First-principles data

- Be-doped m-HfO₂ (P21/c), 3.12 cat% Be, with 1.56% compensating O vacancies, ε_xx = ε_yy = -2% referred to the polar phase's (001) plane, this phase's own lowest-energy orientation, one SQS realization, Hf₃₁BeO₆₃: HSE06 on r2SCAN+rVV10 geometries (remark: not checked against measurements) energy relative to the polar orthorhombic Pca2_1 film -70.6 meV per formula unit
- monoclinic P21/c HfO₂ doped with 6.25% Sn on the cation sites, ε_xx = ε_yy = 0% referred to the polar phase's (001) plane, this phase's own lowest-energy orientation, one SQS realization, Hf₃₀Sn₂O₆₄: LDA (remark: not checked against measurements) energy relative to the polar orthorhombic Pca2_1 film -38.9 meV per formula unit